Computed values

YLuSe2F2 (space group R-3m), Zr substituting for Lu, 1 in 4 / PBEsol0 (remark: doubtful) / net magnetic moment of the simulation cell (spin only): 0.250 μB / maximum site-projected spin moment: 0.127 μB
zinc tin trioxide (space group C2/m), Ga_{Sn}, Ga doping level: 16.7% / PBE / net magnetic moment of the simulation cell (spin only): 0.999 μB / maximum site-projected spin moment: 0.247 μB
anatase-type SnO2 (space group I41/amd), As substituting for O, 1 in 20 / r2SCAN / net magnetic moment of the simulation cell (spin only): 1 μB / maximum site-projected spin moment: 0.424 μB
ordered Ge0.5Si2.5N4 (space group I-4), Bi_{Si} (site 2 of 2), site fraction 1/20 / LDA / net magnetic moment of the simulation cell (spin only): 1 μB / maximum site-projected spin moment: 0.134 μB
CdHg2S3 (space group P3m1), V_{Hg}^× (site 1 of 2), cell size N_atoms = 24 / PBEsol (remark: doubtful: the moment doesn't fit the electron count, so bands are partly filled on this k-mesh) / net magnetic moment of the simulation cell (spin only): 0.747 μB / maximum site-projected spin moment: 0.064 μB
ordered Ga0.5Al0.5N (space group R3m), V_{N}^× (next to 3 Al and 1 Ga), cell size N_atoms = 28 / r2SCAN / net magnetic moment of the simulation cell (spin only): 1 μB / maximum site-projected spin moment: 0.069 μB
ordered In0.5Ga0.25Al0.25N (space group P2_1), Fe_{Ga}, site fraction 1/4 / PBEsol / net magnetic moment of the simulation cell (spin only): 5 μB / maximum site-projected spin moment: 3.368 μB
ScBi2FeO6 (space group R3), V_{Bi}^× (site 2 of 2), cell size N_atoms = 30 / PBE / net magnetic moment of the simulation cell (spin only): 12 μB / maximum site-projected spin moment: 3.890 μB
Hf2ZrSe6 (space group R-3), V_{Hf}^×, cell size N_atoms = 36 / optB86b-vdW (remark: doubtful) / net magnetic moment of the simulation cell (spin only): 0.374 μB / maximum site-projected spin moment: 0.029 μB
double perovskite Ba2LiOsO6, Sr_{Ba}, Sr doping level: 12.5% / PBE / net magnetic moment of the simulation cell (spin only): 0.076 μB / maximum site-projected spin moment: 0.008 μB
GeBi2S2Te2, Cl_{S} (6-fold site) in a sheet, site fraction 1/8 / PBEsol (remark: doubtful) / net magnetic moment of the simulation cell (spin only): 0.350 μB / maximum site-projected spin moment: 0.012 μB
stishovite (SiO2) (space group P42/mnm), N substituting for O, 1 in 16 / PBE / net magnetic moment of the simulation cell (spin only): 1 μB / maximum site-projected spin moment: 0.762 μB
yttrium orthoniobate (space group P2/c), V_{Nb}^×, cell size N_atoms = 24 / optB88-vdW / net magnetic moment of the simulation cell (spin only): 5 μB / maximum site-projected spin moment: 0.912 μB
Zn4TeSe3 (space group P-43m), In substituting for Zn, 1 in 16 / PW91 (remark: doubtful) / net magnetic moment of the simulation cell (spin only): 0.926 μB
AlB5N6 (space group P31m), V_{B}^× (site 2 of 2), cell size N_atoms = 36 / WC / net magnetic moment of the simulation cell (spin only): 3 μB / maximum site-projected spin moment: 0.543 μB
ordered LuSi2Ta0.5Nb0.5O8 (space group P-4m2), V_{Si}^× (site 1 of 3), cell size N_atoms = 24 / AM05 / net magnetic moment of the simulation cell (spin only): 2 μB / maximum site-projected spin moment: 0.587 μB
AlBN2 (space group Cm), Hg_{Al} (site 2 of 3), site fraction 1/9 / PBEsol+D3 (remark: doubtful: the moment doesn't fit the electron count, so bands are partly filled on this k-mesh) / net magnetic moment of the simulation cell (spin only): 0.502 μB / maximum site-projected spin moment: 0.142 μB
β-titanous chloride, V_{Ti}^×, cell size N_atoms = 24 / PBEsol / net magnetic moment of the simulation cell (spin only): 0.000 μB / maximum site-projected spin moment: 0.000 μB
rock-salt caesium chloride (space group Fm-3m), Te_{Cl}, site fraction 1/16 / PBE / net magnetic moment of the simulation cell (spin only): 1 μB
K2GeAs2 (space group Ibam), neutral As vacancy, 30-atom cell / r2SCAN / net magnetic moment of the simulation cell (spin only): 1 μB / maximum site-projected spin moment: 0.127 μB
ordered W0.25Mo0.75S2 (space group P1), Sc_{Mo} (site 2 of 3), site fraction 1/12 / PBE+rVV10L (remark: doubtful) / net magnetic moment of the simulation cell (spin only): 0.421 μB / maximum site-projected spin moment: 0.065 μB
LiSrTiH6 (space group F-43m), Pt substituting for Ti, 1 in 4 / PBE / net magnetic moment of the simulation cell (spin only): 4 μB / maximum site-projected spin moment: 0.838 μB
cobalt triantimonide (space group Im-3), Ni_{Co}, Ni doping level: 12.5% / PBE (remark: doubtful) / net magnetic moment of the simulation cell (spin only): 0.242 μB / maximum site-projected spin moment: 0.045 μB
aluminum orthotantalate (space group C2/m), P_{O} (site 1 of 4), site fraction 1/24 / r2SCAN / net magnetic moment of the simulation cell (spin only): 1 μB / maximum site-projected spin moment: 0.375 μB